Crystal & Symmetry & System & Method & Remark & Result \\
\hline
(100)-oriented orthorhombic NbSi$_{2}$C$_{3}$ surface & No. 44 & 9.4 Å thick film & DFT-r2SCAN & - & work function 4.13 eV \\
Li2CO3 & P63/mcm & neutral O interstitial, 36-atom cell, from the pure elements & DFT (LDA) & doubtful: it includes the strain energy of another functional's geometry & formation energy 1.92 eV \\